Computed values

Li4Sr4Sb3As [Pm, no. 6], light: sun, lifetime: 1, gap: HSE06, bands: semilocal
functional: a photovoltaic cell's simulation (drift-diffusion, with HSE06's gap and AMSET on r²SCAN's bands)
solar cell efficiency: 9.1 %
open-circuit voltage under solar illumination: 0.55 V
short-circuit current density Jsc normalized to solar irradiance: 230 mA/W
FF (solar illumination): 72 %